First-principles data

With GGA-PBE, we obtain for the Tc-Mn-Al compound TcMnAl2 (space group Fm-3m) a magnetization M of 0.00 μB/atom.

Calculations on silver cobalt fluoride (AgCoF3) (space group Cmmm) with r²SCAN+U yield a magnetization M of 0.00 μB/atom.

Calculations on niobium osmium antimonide (NbOsSb) (space group F-43m) with r²SCAN+rVV10 yield a magnetization M of 0.00 μB/atom.

Calculations on Na2Yb2Bi2F (space group I4/mmm) with r²SCAN yield a magnetization M of 0.00 μB/atom.

With r²SCAN+rVV10, we obtain for thallium yttrium zirconium sulfide (TlYZr2S6) (space group P6_3/mcm) a magnetization M of 0.00 μB/atom.

With r²SCAN, we obtain for Ag2MnTeO6 (space group P-31c) a magnetization M of 0.00 μB/atom.

Calculations on the Na-Pd-Pb compound Na5Pd6Pb3 (space group Cm) with r²SCAN yield a magnetization M of 0.00 μB/atom.

With r²SCAN+rVV10, we obtain for Tl2PdCl4F2 (space group I4/mmm) a magnetization M of 0.00 μB/atom.

With r²SCAN, we obtain for MnPS3 (space group C2/m) a magnetization M of 0.00 μB/atom.

Calculations on Tl7V2O2Cl9 (space group Pmmm) with r²SCAN+U+rVV10 (remark: the magnetic order is undecided) yield a magnetization M of 0.20 μB/atom.

Calculations on CsCl-type HoMg with r²SCAN (remark: 4f moments left out) yield a magnetization M of 0.00 μB/atom.

Calculations on scheelite-type PbWO4 (space group I41/a) with r²SCANh yield a magnetization M of 0.00 μB/atom.

With r²SCAN, we obtain for ordered Sr0.5Ca0.5Si2 (space group I-4m2) a magnetization M of 0.00 μB/atom.

With r²SCAN+rVV10, we obtain for sodium copper tin sulfide (NaCuSnS3) (space group Cmcm) a magnetization M of 0.00 μB/atom.

With r²SCAN, we obtain for the Mg-Pt-Bi compound MgPt2Bi2 (space group I4/mmm) a magnetization M of 0.00 μB/atom.

With HSE, we obtain for NaAuS2 (space group Pmmm) a magnetization M of 0.00 μB/atom.

With GGA-PBE, we obtain for beryllium boride (BeB6) (space group Fm-3m) a magnetization M of 0.00 μB/atom.

With GGA-PBE, we obtain for Th2S3-type Ti2O3 (space group Pnma) a magnetization M of 0.00 μB/atom.

Calculations on As (space group P2/m) with GGA-PBEsol yield a magnetization M of 0.00 μB/atom.

Calculations on the Sc-Hf-Ni-Ga compound Sc3Hf3NiGa2 (space group P-62m) with GGA-PBE yield a magnetization M of 0.00 μB/atom.

Calculations on cesium tin chloride (CsSn2Cl5) (space group I4/mcm) with GGA-PBEsol yield a magnetization M of 0.00 μB/atom.

Calculations on B2 OsAl with r²SCAN yield a magnetization M of 0.00 μB/atom.

With r²SCAN+rVV10, we obtain for Mn(NH3)2Cl2 (space group C2/m) a magnetization M of 0.00 μB/atom.

With r²SCAN, we obtain for chromium neptunium vanadium oxide (CrNp2VO6) (space group P2_1/c) a magnetization M of 0.70 μB/atom.

With GGA-PBEsol, we obtain for ZrTa6B4C5 (space group R-3m) a magnetization M of 0.00 μB/atom.

With GGA-PBE, we obtain for titanium osmium silicide (Ti4Os7Si6) (space group Im-3m) a magnetization M of 0.00 μB/atom.

With r²SCAN+U, we obtain for potassium iron fluoride (KFe2F7) (space group I4/mmm) a magnetization M of 0.00 μB/atom.

With r²SCAN, we obtain for sodium praseodymium ruthenium oxide (NaPr2RuO6) (space group P2_1/c) (remark: 4f moments left out) a magnetization M of 0.00 μB/atom.

Calculations on Mn6Pd6Ge5 (space group P-62m) with GGA-PBE yield a magnetization M of 1.28 μB/atom.

With r²SCAN+rVV10, we obtain for K2PtCl6-type Rb2TiCl6 a magnetization M of 0.00 μB/atom.

With r²SCAN+rVV10, we obtain for cubic Rb2TiF6 a magnetization M of 0.00 μB/atom.

Calculations on Li2WSiO6 (space group R3) with r²SCAN yield a magnetization M of 0.00 μB/atom.